Computed values

BaMgNi5P2 in P4/mmm, +1% uniaxial strain along [110] | rSCAN | density of states within about 0.2 eV of the Fermi level: 0.620 states/eV per atom
Cr2Ir in No. 63, biaxially strained by -3% in the (001) plane | GGA-PBEsol (remark: doubtful: the average over energy may be far from the value at the Fermi level itself, and can even change the other way) | density of states within about 0.2 eV of the Fermi level: 1.145 states/eV per atom
body-centered cubic niobium, under uniaxial strain of -1% in the [001] direction | HSE | density of states within about 0.2 eV of the Fermi level: 1.251 states/eV per atom | mean Fermi velocity: 6.688 10⁵ m/s
Hf3Co2Ni3 in No. 189 | HSE | density of states within about 0.2 eV of the Fermi level: 0.415 states/eV per atom